Computed values

Calculations on the gas-phase reaction Sb(N(CH3)2)3 + BH3 → SbH(N(CH3)2)2 + BH2N(CH3)2 with PBE0-D3(BJ)//ωB97X-D3(BJ) (remark: not checked against measurements) yield a 298 K activation enthalpy for the singlet channel measured from the separated-reactant asymptote of -119.9 kJ/mol.